First-principles data

Q: What does r²SCAN give for rhombohedral ordered ScP0.5As0.5 (space group R-3m)?
A: The density of states within about 0.2 eV of the Fermi level is 0.110 states/eV per atom, the shear modulus (Hill average) is 64.81 GPa, the Young's modulus (Hill average) is 158.9 GPa, the elastic constant C11 is 178.3 GPa, the elastic constant C12 is 49.93 GPa and the elastic constant C13 is 61.80 GPa.

Task: estimate the PBEsol+SOC result for CsCl-type cobalt monosilicide (space group Pm-3m).
Answer: density of states within about 0.2 eV of the Fermi level 0.901 states/eV per atom, largest spin moment on one atom 0.476 μB and largest orbital moment on one atom, in size 0.012 μB

Task: estimate the WC result for hexagonal PbCdBa (space group P63/mmc) (remark: doubtful: it relaxed to a cell whose proportions differ from the given one's by over 8%).
Answer: density of states within about 0.2 eV of the Fermi level 0.220 states/eV per atom

Task: estimate the HISS result for orthorhombic AlV5 (space group Cmmm) (10 GPa).
Answer: density of states within about 0.2 eV of the Fermi level 0.505 states/eV per atom

Task: estimate the HSE06 result for tetragonal IrRuSc2 (space group P4/mmm) (remark: doubtful).
Answer: density of states within about 0.2 eV of the Fermi level 0.390 states/eV per atom and mean Fermi velocity 7.006 10⁵ m/s

Task: estimate the AM05 result for hexagonal SnGaZr4C2 (space group P-6m2).
Answer: density of states within about 0.2 eV of the Fermi level 0.294 states/eV per atom

Q: What does WC give for rhombohedral PtTi2N (space group R-3m) (fixed Ti2RhN cell)?
A: The density of states within about 0.2 eV of the Fermi level is 0.569 states/eV per atom and the mean Fermi velocity is 3.430 10⁵ m/s.

Q: What does HSE06 give for InCu (space group Pmma)?
A: The density of states within about 0.2 eV of the Fermi level is 0.214 states/eV per atom and the mean Fermi velocity is 11.40 10⁵ m/s.

Task: estimate the PBEsol result for rhombohedral Ti2CS (space group R3m) (fixed Hf2CS cell) (remark: doubtful: the average over energy may be far from the value at the Fermi level itself, and can even change the other way).
Answer: density of states within about 0.2 eV of the Fermi level 0.253 states/eV per atom

Q: What does LAK give for tetragonal NiFeP (space group P4/nmm) (remark: doubtful)?
A: The density of states within about 0.2 eV of the Fermi level is 0.451 states/eV per atom, the spin polarisation near the Fermi level is 7.18 % and the largest spin moment on one atom is 2.112 μB.

Task: estimate the PBEsol result for tetragonal Pt3CaSi (space group I4mm).
Answer: density of states within about 0.2 eV of the Fermi level 0.267 states/eV per atom, shear modulus (Hill average) 58.67 GPa, Young's modulus (Hill average) 156.7 GPa, elastic constant C11 208.2 GPa, elastic constant C12 124.5 GPa and elastic constant C13 126.0 GPa

Task: estimate the AM05 result for tetragonal RuTa (space group P4/nmm).
Answer: density of states within about 0.2 eV of the Fermi level 0.887 states/eV per atom and mean Fermi velocity 3.149 10⁵ m/s

Task: estimate the PBEsol result for Lu3ZrO (space group Pm-3m).
Answer: density of states within about 0.2 eV of the Fermi level 1.191 states/eV per atom, shear modulus (Hill average) 44.10 GPa, Young's modulus (Hill average) 113.5 GPa, elastic constant C11 121.2 GPa, elastic constant C12 72.39 GPa and elastic constant C44 65.52 GPa

Task: estimate the LDA result for tetragonal Ga5N4As (space group I-4m2).
Answer: density of states within about 0.2 eV of the Fermi level 0.081 states/eV per atom

Q: What does r²SCAN give for hexagonal SnAgZr (space group P63mc)?
A: The density of states within about 0.2 eV of the Fermi level is 0.315 states/eV per atom, the Drude plasma energy (mean over directions) is 2.830 eV, the Drude plasma energy (in the basal plane) is 1.790 eV, the Drude plasma energy (along c) is 4.198 eV, the resistivity times mean free path, ρλ (mean over directions) is 28.43 10⁻¹⁶ Ω m² and the resistivity times mean free path, ρλ (in the basal plane) is 69.41 10⁻¹⁶ Ω m².

Q: What does PBEsol give for rhombohedral Ni3CoLu2 (space group R-3m)?
A: The density of states within about 0.2 eV of the Fermi level is 0.997 states/eV per atom, the spin polarisation near the Fermi level is -19.53 %, the shear modulus (Hill average) is 60.58 GPa, the Young's modulus (Hill average) is 160.1 GPa, the elastic constant C11 is 234.8 GPa and the elastic constant C12 is 109.6 GPa.

Q: What does r2SCAN+SOC give for tetragonal VW2HfC4 (space group P4/mmm) (fixed HfTa2VC4 cell)?
A: The density of states within about 0.2 eV of the Fermi level is 0.470 states/eV per atom.

Q: What does LDA+SOC give for tetragonal Nb2TaN3 (space group P4/mmm)?
A: The density of states within about 0.2 eV of the Fermi level is 0.775 states/eV per atom.

Q: What does HISS give for orthorhombic hafnium digermanide (HfGe2) (space group Cmcm) ((001) plane strained biaxially by -0.75%)?
A: The density of states within about 0.2 eV of the Fermi level is 0.250 states/eV per atom, the energy relative to the unstrained cell is 1.504 meV/atom and the mean in-plane stress, positive in tension is -1.713 GPa.

Task: estimate the mBEEF result for tetragonal PdSrSi3 (space group I4mm).
Answer: density of states within about 0.2 eV of the Fermi level 0.326 states/eV per atom

Q: What does PBEsol give for W2Mo (space group Fmmm)?
A: The density of states within about 0.2 eV of the Fermi level is 0.513 states/eV per atom, the mean Fermi velocity is 7.635 10⁵ m/s, the Drude plasma energy (mean over directions) is 7.847 eV and the resistivity times mean free path, ρλ (mean over directions) is 7.405 10⁻¹⁶ Ω m².

Q: What does r2SCAN+rVV10 give for trigonal WTaSe2Te2 (space group P3m1) ((0001) plane strained biaxially by -1%)?
A: The density of states within about 0.2 eV of the Fermi level is 0.474 states/eV per atom, the energy relative to the unstrained cell is 2.872 meV/atom and the mean in-plane stress, positive in tension is -1.905 GPa.

Q: What does GFN1-xTB (tight binding) give for trigonal Mo2TiSe6 (space group P3m1) ((0001) plane strained biaxially by -1%) (remark: doubtful: it relaxed to a cell whose proportions differ from the given one's by over 8%)?
A: The density of states within about 0.2 eV of the Fermi level is 0.478 states/eV per atom, the energy relative to the unstrained cell is 1.572 meV/atom and the mean in-plane stress, positive in tension is -1.465 GPa.

Task: estimate the LDA result for cubic In2Ni6C (space group Fm-3m).
Answer: density of states within about 0.2 eV of the Fermi level 0.638 states/eV per atom

Q: What does r2SCAN+SOC give for YPdAg4 (space group F-43m)?
A: The density of states within about 0.2 eV of the Fermi level is 0.626 states/eV per atom.

Task: estimate the r²SCAN result for L21 InCu2Sc ((001) plane strained biaxially by +2%).
Answer: density of states within about 0.2 eV of the Fermi level 0.354 states/eV per atom, mean Fermi velocity 6.143 10⁵ m/s, energy relative to the unstrained cell 5.528 meV/atom and mean in-plane stress, positive in tension 2.588 GPa

Q: What does TPSS give for tetragonal Ag2Sc3In (space group P4/mmm)?
A: The density of states within about 0.2 eV of the Fermi level is 0.878 states/eV per atom.

Task: estimate the MS-PBEl result for Zr2PdAu (space group P4/mmm).
Answer: density of states within about 0.2 eV of the Fermi level 0.985 states/eV per atom and mean Fermi velocity 5.177 10⁵ m/s

Task: estimate the rMS-RPBEl result for tetragonal Ti2ZrHfAs2 (space group I4mm) (10 GPa).
Answer: density of states within about 0.2 eV of the Fermi level 0.456 states/eV per atom

Q: What does PBEsol give for ZrTaRu2 (space group P4/mmm)?
A: The density of states within about 0.2 eV of the Fermi level is 0.819 states/eV per atom, the mean Fermi velocity is 3.795 10⁵ m/s, the shear modulus (Hill average) is 68.16 GPa, the Young's modulus (Hill average) is 185.8 GPa, the elastic constant C11 is 366.3 GPa and the elastic constant C12 is 143.3 GPa.

Task: estimate the HSE06 result for tetragonal Ga2Ag2Sc (space group I4/mmm) (fixed YAg2Ga2 cell).
Answer: density of states within about 0.2 eV of the Fermi level 0.414 states/eV per atom

Task: estimate the rSCAN result for V3Cu (space group Cmmm).
Answer: density of states within about 0.2 eV of the Fermi level 0.889 states/eV per atom and mean Fermi velocity 3.391 10⁵ m/s